Simulation summary

| compound | symmetry | case | theory | remark | result |
|---|---|---|---|---|---|
| SiO2(101) surface in the α-cristobalite phase with a silanol number of 4.9 OH/nm² (single silanols) | - | etch step (*O)3Ti(OH) + HF(g) → (*O)3TiF + H2O(g) (HF replacing OH; Ti in place of the reacting Si atom), 1.63 nm² cell | RPBE//r²SCAN+rVV10 | not checked against measurements; a lower adsorbed state, with the proton already passed, may exist | adsorption energy before reaction (negative if bound) -0.39 eV |
| gaseous SnH3(vinyl) | - | name: trihydrido(vinyl)tin | r²SCAN-D4//ωB97X-D3(BJ) | not checked against measurements | vertical ionization energy 9.81 eV; adiabatic ionization energy (the cation is rearranged) 7.59 eV |
| an NbOI2-type monolayer of NbOBr2 | - | at -4% biaxial strain, relaxed from a polar start | r²SCAN | not checked against measurements; it has no polar well | valence band maximum relative to the vacuum above -6.038 eV; conduction band minimum relative to the vacuum above -4.892 eV |
| diamond cubic silicon | - | In–Fe complex (In(Si)–Fe(i)), charge 0, spin 3/2, about C2v symmetry, nucleus: Si with 4 Si at 2.35 to 2.39 Å and 1 Fe at 2.81 Å, 2.81 Å from the atom with the most spin | PBEsol on HSE06 geometries | the isotropic part lacks core polarization | isotropic ²⁹Si hyperfine coupling a -4.45 MHz; axial ²⁹Si hyperfine coupling b (A∥ = a + 2b) 0.79 MHz |
| the transition state of the gas-phase oxidative addition Rh(MeCp) + NH3 → RhH(MeCp)(NH2) | - | triplet path | ωB97X-D3(BJ) | - | N-H distance (breaking bond) 1.55 Å; N-H Mayer bond order (breaking bond) 0.40; Rh-N distance (forming bond) 2.00 Å; Rh-N Mayer bond order (forming bond) 0.65; Rh-H distance (forming bond) 1.60 Å; Rh-H Mayer bond order (forming bond) 0.59 |
| gas-phase reaction MoOCl4 + SiH3OH → Mo(OSiH3)(OH)Cl4 | - | second reactant: a molecular model of a lone silanol, in its smallest model; surface modeled: silica | transition-state theory with Eckart tunneling on ωB97M-V//ωB97X-D3(BJ) (ωB97X-V for some structures) | not checked against measurements | log10 of the rate constant in cm³ molecule⁻¹ s⁻¹ (100 °C, high-pressure limit) -29.3; log10 of the rate constant in cm³ molecule⁻¹ s⁻¹ (200 °C, high-pressure limit) -26.2; log10 of the rate constant in cm³ molecule⁻¹ s⁻¹ (300 °C, high-pressure limit) -24.2; log10 of the rate constant in cm³ molecule⁻¹ s⁻¹ (400 °C, high-pressure limit) -22.7 |
| Hf0.5Zr0.5O2, tetragonal, S.G. P42/nmc, cation sites 12.5% Y and 6.25% W | - | stress-free, one quasi-random Hf13Zr13Y4W2O64 cell | r²SCAN | not checked against measurements; the tetragonal cell is distorted, and is tetragonal only on average | mean optical permittivity 4.82 |
| a-HfO2 slab with 6.7 surface OH per nm² | - | reaction O-H* + HfCp2Me2 → O-Hf(C5H5)2Me* + CH4 (HfCp2Me2 = bis(cyclopentadienyl)dimethylhafnium), 1.19 nm² cell, gas at 10 Pa | transition-state theory on ωB97M-V//r²SCAN+rVV10 | r2SCAN+rVV10 missed its lab check on sticking probabilities; one patch of a glass that a learned potential made | log10 of the net rate per site in s⁻¹, ignoring competing reactions (150 °C) 0.3; log10 of the net rate per site in s⁻¹, ignoring competing reactions (250 °C) 0.4; log10 of the net rate per site in s⁻¹, ignoring competing reactions (350 °C) -0.1; log10 of the net rate per site in s⁻¹, ignoring competing reactions (450 °C) -0.4 |
| cubic indium oxide | - | Ca at the In position, C2-symmetric In site, charge -1, no free-carrier scattering, 1e20 defects/cm³ | r²SCAN + T-matrix and Boltzmann transport | this method missed its lab check on dopants that give free carriers | lattice thermal conductivity at 300 K (with only the defect's mass change) 13.0 W/(m K) |
| α-alumina | R-3c, no. 167 | interstitial B atom | r²SCAN | this charge state isn't settled | distance from the B atom to its nearest neighbour, O (charge +3) 1.39 Å; distance from the B atom to its nearest neighbour, O (charge -2) 1.45 Å; distance from the B atom to its nearest neighbour, O (charge -3) 1.52 Å |
| a-InGaZnO4 (low density, 5.53 g/cc) | - | O atom (bonded to 2 In and 1 Ga; 2.83 Å from the defect) at an O vacancy holding one H (charge -1; as H on metal; the missing O was bonded to 3 In and 1 Ga; nearest metals Ga at 1.9 Å, In at 2.6 Å, In at 2.7 Å, In at 3.1 Å and Ga at 3.2 Å) | r²SCAN | such values missed their lab check; a learned potential made the glass; metals trap two of the electrons, and in HSE06 such forms are almost never as stable as charge +1; includes a lasting rearrangement of the glass | quadrupole coupling C_Q of ¹⁷O 6.45 MHz; field-gradient asymmetry η 0.20 |
| amorphous InGaO_x (In/Ga = 1/1) | - | O atom (neighbours Ga at 1.80 Å (which has 4 O), In at 2.14 Å (6 O), In at 2.22 Å (6 O)), defect-free, quenched sample 4 | r²SCAN ΔSCF | not checked against measurements; a learned potential made the glass | core-level O 1s binding-energy shift (relative to its element's mean in the defect-free film) -0.62 eV |